DFT results

At the MS-B86bl level, strontium iron antimonide (SrFe₂Sb₂) [P3̄m1] shows a volume per atom of 25 A^3/atom. According to r2SCAN+D3(BJ), barium oxide (Ba₄O₃) [P4̄3m] (biaxially strained by +3.6% in the (111) plane) has a volume per atom of 32 A^3/atom.